## Cu2MgSiTe4 [I-42m, tetragonal], Ho replacing Cu, growth conditions giving the lowest defect formation energy
r²SCAN+rVV10 with HSE06 band edges results
remark: further charges may be stable
formation energy at the VBM for charge state +2: 1.52 eV
formation energy at the VBM for charge state +1: 2.20 eV
formation energy at the VBM for charge state 0: 3.08 eV

## gallium(II) sulfide [P-6m2], substitutional oxygen impurity at the sulfur site, most favourable growth environment for this defect, position 2i, (x, y, z) = (2/3, 1/3, 0.15)
r²SCAN+rVV10 with HSE06 band edges results
defect formation enthalpy with the Fermi energy at midgap: 0.70 eV

## L12 ScPd$_{3}$ [Pm-3m], (1 1 0)-oriented surface, top layer half a plane of Pd, then ScPd
r2SCAN results
electron work function: 4.23 eV

## aluminum nitride, germanium–zinc defect pair (Ge$_{Al}$–Zn$_{Al}$)
PBE0 results
ε(0/+1) − E$_{v}$: 0.78 eV
ε(-2/0) − E$_{v}$: 5.57 eV

## Gd2Zn6Ge3 [P-62m], (10-10) surface, ending in Ge over Gd
r2SCAN results
directionally averaged tensile surface stress: -0.1 N/m

## KLYF [P2$_{1}$/c], substitutional barium impurity at the potassium site
r²SCAN with HSE06 band edges results
no-phonon line energy for hole trapping by the defect in charge state 0: 8.70 eV
lattice relaxation energy for hole capture by the 0 charge state: 1.82 eV
mean phonon energy E$_{ph}$ for capture of a hole by the 0 charge state: 39 meV
lower bound on the Huang–Rhys factor S for hole capture in charge state 0: 47.0
crossing-point barrier for nonradiative multiphonon hole capture by the center in charge state 0: 6.50 eV
E$_{em}$ (radiative h⁺ capture, initial charge 0): 6.88 eV

## gallium aluminum phosphide GaAl$_{3}$P$_{4}$ [P-43m], substitutional carbon impurity at the phosphorus site, optimal growth conditions for forming the defect
r²SCAN with HSE06 band edges results
defect formation enthalpy with the Fermi energy at midgap: 1.22 eV

## lanthanum nickel rhodium germanide La$_{2}$NiRhGe$_{4}$ [Amm2], (0 1 1)-oriented surface, top layer La, then Ge and Rh and, on the other side, top layer La, then Ge and Ni
r2SCAN results
surface energy γ̄ (mean of top and bottom surfaces): 1.20 J/m^2
half the trace of the mean surface stress tensor (tensile positive): 1.5 N/m

## gallium antimonide, substitutional beryllium impurity at the gallium site
HSE06 results
remark: shallow levels aren't counted
only stable defect charge: -1 e

## Mn$_{2}$Ir intermetallic [Cmcm], (0 1 0)-oriented surface, top layer Mn, then Ir
r2SCAN results
surface energy γ: 2.32 J/m^2

## tantalum trisulfide [P2$_{1}$/m]
r²SCAN+rVV10 results
bulk layer spacing d: 8.99 Å
shortest interatomic distance between layers: 3.30 Å

## La$_{5}$O$_{2}$NS$_{4}$ [C2/m], substitutional carbon impurity at the nitrogen site
r²SCAN with HSE06 band edges results
remark: further charges may be stable
ε(+2/+3) − E$_{v}$: 1.23 eV
E$_{c}$ − ε(+2/+3): 1.04 eV
ε(+1/+2) − E$_{v}$: 1.47 eV
E$_{c}$ − ε(+1/+2): 0.80 eV
ε(-1/+1) − E$_{v}$: 1.61 eV
E$_{c}$ − ε(-1/+1): 0.66 eV

## SbAsO$_{4}$ [P2$_{1}$/m], (0 1 1)-oriented surface, top layer half a plane of O, then AsO, half a plane of O and Sb
r²SCAN+rVV10 results
outward displacement of the outermost O atoms relative to the slab centre: -0.24 Å

## ordered ferroelectric HZO, nitrogen diffusing interstitially, q=+3
HSE06 results
E$_{mig}$ along [1 -1 0]: 1.25 eV

## zincblende boron arsenide, chlorine diffusing interstitially, q=+1
HSE06 results
remark: this method missed its lab check
3D migration barrier: 1.72 eV

## CuAl$_{2}$AsSe$_{2}$ [I-4m2], (1 1 6)-oriented surface, top layer CuAl$_{2}$AsSe$_{2}$, then CuAl$_{2}$AsSe$_{2}$, from the bulk band edges
r2SCAN results
IP: 5.05 eV